- amorphous InGaZnO₄, O atom (neighbours Zn at 1.87 Å (which has 4 O), In at 2.07 Å (6 O), In at 2.18 Å (5 O), In at 2.60 Å (6 O)), defect-free, quenched sample 2, 1 eV broadening, energy scale calibrated to ZnO's measured peak: LAK with a full core hole on r2SCAN geometries (remark: not checked against measurements; a learned potential made the glass) O K-edge absorption intensity at the top of peak 1 of 3 (as a cross section) 1.07 Mb, O K-edge absorption cross section at the 2nd of 3 peaks 0.64 Mb, photoabsorption cross-section σ at the 3rd of 3 O K-edge peaks 0.71 Mb
- quartz (silica) (P3₂21), (As_Si + V_O) complex, net spin 1 μB at charge +2 and 0 μB at charge +1, in a metastable form at charge +2: r2SCAN (remark: one charge would lose its carrier to a band) total mass-weighted distortion ΔQ (+2/+1) 2.97 amu^½ Å, largest single-atom relaxation between charge states +2 and +1 0.29 angstrom